| compound | space group | system | theory | remark | result |
|---|---|---|---|---|---|
| amorphous indium zinc oxide with an atomic In:Zn ratio of 2:1 | - | O atom (bonded to 3 In and 1 Zn; 3.96 Å from the defect) at interstitial H (charge -1; as a hydroxyl; nearest metals Zn at 2.2 Å, In at 2.3 Å, In at 2.4 Å, In at 2.6 Å and Zn at 2.7 Å) | HSE06 on r2SCAN geometries | such values missed their lab check; a learned potential made the glass; it may ionize in a larger cell; metals trap two of the electrons, and in HSE06 such forms are almost never as stable as charge +1; includes a lasting rearrangement of the glass | quadrupole coupling C_Q of ¹⁷O 3.47 MHz |
| a-In–Ga–Zn–O with cation ratio In:Ga:Zn = 1:3:2 | - | Zn atom (bonded to 4 O; 3.70 Å from the defect) at an O vacancy holding two H (charge 0; as two H on metals; the missing O was bonded to 2 Ga and 2 Zn; nearest metals Zn at 1.9 Å, Ga at 2.0 Å, Ga at 2.1 Å, Zn at 2.4 Å and Zn at 3.4 Å) | HSE06 on r2SCAN geometries | such values missed their lab check; a learned potential made the glass | quadrupole coupling C_Q of ⁶⁷Zn 23.6 MHz |
| Si-doped polar orthorhombic Hf0.25Zr0.75O2 (Pca2₁) with Si on 6.25% of cation sites | - | stress-free, Zr23Hf7Si2O64 SQS supercell, one configuration | GGA-PBEsol | not checked against measurements; a more distorted form of the stress-free polar phase is lower | mean optical permittivity 5.31 |
| aqueous [Pt(C2O4)2]²⁻ | - | square planar, singlet, ligand bound by 4 carboxyl O; ligand, in any protonation state: oxalate | ωB97M-V/SMD//B3LYP-D4 with no outer waters | - | intrinsic atomic orbital charge on Pt 0.88 e; mean intrinsic atomic orbital charge per oxalate ligand -1.44 e |
| extra H₂O molecule, whole or dissociated into two OH groups, in amorphous Ga-Zn oxide (Ga:Zn = 1:1) | - | - | HSE06 (relaxed in HSE06) | a learned potential made the glass; not checked against measurements, and a related check on crystals missed | standard deviation over sites beside voids of the energy as two hydroxyls less that as the whole molecule 0.29 eV |
| clean GaAs(001)-c(4×4)β, strained by −3.0% in its plane | - | neutral Sb atom on As's site, surface cell area 1.20 nm² | HSE06-D3(BJ)//r2SCAN+rVV10 | r2SCAN+rVV10 missed its lab check | segregation energy from the eighth atomic layer to the top atomic layer (negative if favourable) -0.89 eV; segregation energy from the eighth atomic layer to the second atomic layer (a fourfold site next to two anions) (negative if favourable) -0.40 eV; segregation energy from the eighth atomic layer to the second atomic layer (a threefold site next to one anion) (negative if favourable) -0.54 eV; segregation energy from the eighth atomic layer to the fourth atomic layer (negative if favourable) -0.17 eV; segregation energy from the eighth atomic layer to the sixth atomic layer (negative if favourable) 0.03 eV |
| moly disilicide (MoSi2) | I4/mmm, #139 | (001) cleavage through a layer of substitutional Hf on Mo sites, C11b structure, Hf sheet of 2.44 nm⁻² or 1 per 4 primitive surface cells, uncharged cell, fracture plane between atomic layers spaced 1.33 Å, Si outermost on each face | r²SCAN | - | rigid separation energy (at a rigid opening of 0.25 Å) 0.383 J/m²; rigid separation energy (at a rigid opening of 0.45 Å) 0.987 J/m²; rigid separation energy (at a rigid opening of 0.57 Å) 1.387 J/m²; rigid separation energy (at a rigid opening of 0.65 Å) 1.655 J/m²; rigid separation energy (at a rigid opening of 0.9 Å) 2.451 J/m²; rigid separation energy (at a rigid opening of 1.4 Å) 3.650 J/m² |
| bare (0001)-oriented β-Si3N4 surface | - | surface Si atom (bonded to 3 N, and to C of the adsorbate; 0.2 Å below the adsorbate-free surface's top heavy atom) beside intact adsorbed RuCp2, surface coverage 0.67 nm⁻² | HSE06 ΔSCF on r2SCAN+rVV10 geometries | its lab check passed, but had no case like this; the surface is metastable, as it has a lower form; partly dissociated, with a bond stretched by over 18% | core-level Si 2p3/2 binding-energy shift (relative to the substrate's own line) -0.74 eV |
| thermal ALD of Ru on Ru(0001) with an Ru(hfac)2(CO)2 half-cycle followed by a H2 half-cycle | - | doses: 10 Pa for 2 s then 100 Pa for 10 s, with 5 s purges, hfac: hexafluoroacetylacetonate | a mean-field microkinetic model on rev-vdW-DF2 (worse than guessing on published processes) | this model missed its lab check; the model has no sink for the precursor's carbon, so any that stays limits growth; no growth of Ru, with solid C favoured; that may be false, as this functional puts deposition too far uphill | net Ru growth per cycle (100 °C) 0.022 atoms/nm² |
| bond scission in Mo(NH2)(CO)5* to give Mo(NH2)(CO)4* and CO* on a β-Mo2N(001) slab terminated by Mo and N atoms | - | - | r2SCAN+rVV10//rev-vdW-DF2 | the same calculation in rev-vdW-DF2 missed its lab check; only an estimate, as no saddle converged | activation barrier from the adsorbed reactant 0.10 eV |
| GaN (wurtzite), Gd content 33.3% of cation sites | - | ε = -1% (biaxial), (0001) film, Ga32Gd16N48 SQS supercell, collective wurtzite-to-wurtzite inversion via the layered-hexagonal geometry | DFT-LDA | the same calculation in r2SCAN+rVV10 missed its lab check; real films switch at far lower fields | intrinsic coercive field from the path's steepest slope (forward) 32.8 MV/cm; intrinsic coercive field from the path's steepest slope (backward) 35.0 MV/cm |
| RuSi | Pm-3m | Ni migration by the vacancy mechanism, on Ru's site, paired with a vacancy of Ru | r²SCAN | - | Bader charge of Ni (at the transition state) -0.36 e; magnetic moment of Ni (at the transition state) 0 μB; relaxation volume (at the transition state) 0.3 Å³; shortest Ni-Si distance (at the transition state) 2.39 Å; shortest Ni-Ru distance (at the transition state) 2.77 Å |
| dangling bond of O3≡Si• type near the Si(001)/SiO2 interface | - | 3.1 Å into the amorphous SiO2 from interface 1, total charge 0, reaction: Si• + H2O → Si-OH + H | r2SCAN+rVV10 + transition-state theory with a kT/h prefactor | one path at one site in one model; the bonds that change differ from those named; the released atom ends up bonded, not free; not checked against measurements | log10 of the zero-point-corrected reverse rate per second (at 125 °C) -4.5; log10 of the zero-point-corrected reverse rate per second (at 400 °C) 2.8 |
| the gas-phase reaction HfCpCl3 + Si(OCH3)(OSiH3)3 → Hf(CH3O)CpCl2 + SiCl(OSiH3)3 | - | second reactant: a molecular model of a methoxy group; surface modeled: silica | ωB97M-V//ωB97X-D3(BJ) | not checked against measurements | Gibbs energy of reaction at 100 °C and 1 bar 32.5 kJ/mol; Gibbs energy of reaction at 200 °C and 1 bar 33.4 kJ/mol; Gibbs energy of reaction at 300 °C and 1 bar 34.4 kJ/mol; Gibbs energy of reaction at 400 °C and 1 bar 35.4 kJ/mol |
| BAs:Se (F-43m, N_Se = 5.7×10²⁰ cm⁻³, 1.56% of As sites) | - | without spin-orbit coupling, periodic arrangement of neutral dopant atoms, undoped bulk r2SCAN cell dimensions | LAK on r2SCAN geometries | not checked against measurements | Fermi level above the conduction band edge 0.171 eV |
| Al3Ni2 | P-3m1, #164 | F_{i} migration, fastest direction, in the (001) plane, at 1 bar F2, assuming a dilute solution and no compound formation | r2SCAN+rVV10 + harmonic transition-state theory on rescaled r2SCAN geometries and vibrations | not checked against measurements; the barrier within one plane is at rougher settings; one saddle of the network is mostly a move of host atoms, with an assumed prefactor; one hop wasn't confirmed by a DFT saddle, so a barrier may be higher; reaching this path from the most stable site may cost more; beyond the dilute limit, so only a formal value | log10 of the permeability in atoms/(m s) (100 °C) 38.4; log10 of the permeability in atoms/(m s) (400 °C) 29.4; log10 of the permeability in atoms/(m s) (800 °C) 25.2 |
| β-ZrF4(-111) | - | ligand transfer F* + Ga(CH3)3 → CH3* + GaF(CH3)2, which hands CH3 to a top Zr atom (originally bonded to 6 F), 1.80 nm² cell | RPBE//r2SCAN+rVV10 | not checked against measurements | energy of the most strongly bound state found (relative to the separated reactants) 0.68 eV; reaction energy (from the most strongly bound state found to the separated products) 0.50 eV |
| the gas-phase dissociation MnCp(CO)(CNMe)⁻ → Mn(CO)(CNMe)⁻ + Cp | - | CNMe: methyl isocyanide | ωB97M-V//ωB97X-D3(BJ) | not checked against measurements; spin-contaminated; a ground state's spin is unsure | dissociation energy at 0 K 3.72 eV |
| O vacancy near the interface of amorphous HfO2 on one-layer WSe2 | - | 6.3 Å into the amorphous HfO2 from interface 1, total charge 0, reaction: among the atoms of the O vacancy + H2, a step that breaks Hf-O, Hf-O, Hf-O and Hf-H and forms Hf-H and Hf-O | HSE06+D3(BJ) | one path at one site in one model; the start differs between HSE06 and r2SCAN; not checked against measurements | reaction energy (final less initial state) -0.08 eV |
| amorphous indium gallium oxide with an atomic In:Ga ratio of 2:1 | - | O atom (neighbours Ga at 1.88 Å (which has 5 O), Ga at 1.91 Å (5 O), In at 2.20 Å (6 O), In at 2.46 Å (6 O)), defect-free quenched configuration #7, spectral broadening 1 eV, measured ZnO peak used as the energy calibration standard | r2SCAN with half a core hole | not checked against measurements; a learned potential made the glass | peak cross-section of the O K-edge absorption (1st of 3 peaks) 1.10 Mb; peak cross-section of the O K-edge absorption (2nd of 3 peaks) 0.84 Mb; peak cross-section of the O K-edge absorption (3rd of 3 peaks) 0.80 Mb |
| isolated Ni atom on TiN(111) capped with a complete layer of O on the lattice sites of the next N layer | - | - | r2SCAN+rVV10 | this method missed its lab check on barriers; an idealized termination | hopping diffusion barrier in the easiest direction 0.253 eV |
| a single Au adatom at a B step (with a triangular microfacet) of Ti(0001) | - | - | GGA-PBEsol | the same calculation in r2SCAN+rVV10 missed its lab check on metal adatoms | adsorption energy at the step's foot, from the free atom (negative if bound) -4.944 eV |
| pristine Mo(110) slab | - | band of the antisymmetric N-H stretch of NH2 bonded to Mo and N (one mode per cell) at the reacting site after the step N2H4 → NHNH2* + H* (N2H4 dissociates at a bond to H), 1.1 nm² supercell | rev-vdW-DF2 | such values missed their lab check in r2SCAN+rVV10; the product may have lower forms | harmonic wavenumber 3324 cm-1 |
| bare Si(001) slab with the (2×1) reconstruction | - | band of the symmetric Si-Cl stretch of Cl bonded to Si (mixed with the Si-Si stretch of Si bonded to three Cl and Si; the higher in wavenumber of 2 such; one mode per cell) at the reacting site after the step SiHCl3(g) → SiCl3* + H* (at the two atoms of one dimer (bare Si and bare Si)), 2.4 nm² supercell | GGA-PBEsol | not checked against measurements; the product may have lower forms; rough, from few k-points | infrared intensity (per cell, summed over both in-plane directions) 140 km/mol |
| amorphous InGaZnO4 of low density (4.75 g/cm³) | - | O atom (neighbours Zn at 1.90 Å (which has 2 O), Zn at 1.99 Å (4 O), In at 2.21 Å (6 O); 2.29 Å from the defect) at an O vacancy holding one H (charge 0; as H on metal; the missing O was bonded to 1 In and 3 Zn; nearest metals Zn at 1.8 Å, Zn at 1.9 Å, In at 2.1 Å, Zn at 2.3 Å and Zn at 3.4 Å) | r²SCAN | not checked against measurements; a learned potential made the glass; this form is never the stable one in HSE06 | isotropic ¹⁷O hyperfine coupling -50.4 MHz; principal ¹⁷O hyperfine value (smallest in size) -37.2 MHz; principal ¹⁷O hyperfine value (middle in size) -37.8 MHz; principal ¹⁷O hyperfine value (largest in size) -76.1 MHz |
| ordered Hf0.5Zr0.5O2 | Pc, #7 | Sc-Sr pair (Sc_{Hf}–Sr_{Hf}), polar orthorhombic phase, Hf and Zr in alternate (001) planes, charge 0, spin 1/2, about C1 symmetry, nucleus: Sr with 8 O at 2.32 to 3.12 Å, part of the defect, 2.32 Å from the atom with the most spin | PBEsol on HSE06 geometries | a lower, rearranged state exists; the isotropic part lacks core polarization | isotropic ⁸⁷Sr hyperfine coupling a -14.0 MHz; axial ⁸⁷Sr hyperfine coupling b (A∥ = a + 2b) -7.68 MHz |
| a-In–Ga–Zn–O with cation ratio In:Ga:Zn = 2:3:1 | - | Ga atom (bonded to 5 O; 3.92 Å from the defect) at an O vacancy with one H 2.9 Å away (charge -1; as H on metal; the missing O was bonded to 2 In and 2 Ga; the metals nearest to the vacant site are Zn at 0.9 Å, In at 2.2 Å, In at 2.4 Å, Ga at 2.6 Å and Zn at 3.4 Å) | LAK on r2SCAN geometries | such values missed their lab check; a learned potential made the glass; metals trap two of the electrons, and in HSE06 such forms are almost never as stable as charge +1 | quadrupole coupling C_Q of ⁷¹Ga 15.4 MHz |
| tetragonal (P42/nmc) Hf0.5Zr0.5O2 with Sr on 3.12% of the cation sites and W on 3.12% of the cation sites | - | stress-free, one quasi-random Hf15Zr15SrWO64 cell | DFT-LDA | the same calculation in r2SCAN+rVV10 missed its lab check; linear only in small fields | mean static permittivity (at fixed strain) 43.9; lowest principal static permittivity (at fixed strain) 21.9; middle principal static permittivity (at fixed strain) 49.8; highest principal static permittivity (at fixed strain) 59.9 |
| gas-phase dissociation NbCl5(NHMe2)⁻ → NbCl5⁻ + HNMe2 | - | - | ωB97M-V//ωB97X-D3(BJ) | not checked against measurements | dissociation energy at 0 K 0.94 eV |
| oxygen vacancy near the interface between amorphous Al2O3 and ZnO(11-20) | - | 5.5 Å into the ZnO from interface 1, site bonded to 4 Zn | HISS | one site in one model; the same calculation in HSE06 missed its lab check | transition level above valence band of ZnO (+2/0) 2.23 eV |
| missing O atom near the interface of noncrystalline SiO2 with the β-Ga2O3(-201) surface | - | 5.1 Å into the amorphous SiO2 from interface 1, total charge 0, reaction: Si-Si + H2 → Si-H + H-Si | r²SCAN | one path at one site in one model; not checked against measurements | reverse barrier 2.55 eV |
| rock-salt magnesium monoxide | - | Os on the Mg site, charge +3, spin 3/2, about Oh symmetry, nucleus: Os with 6 O at 1.96 to 1.97 Å, part of the defect and with the most spin | HSE | - | net spin on the atom (in its Voronoi cell) 2.071 electrons; net s spin on the atom (in its PAW sphere) 0.109 electrons; net p spin on the atom (in its PAW sphere) 0.016 electrons; net d spin on the atom (in its PAW sphere) 2.097 electrons; net f spin on the atom (in its PAW sphere) -0.022 electrons |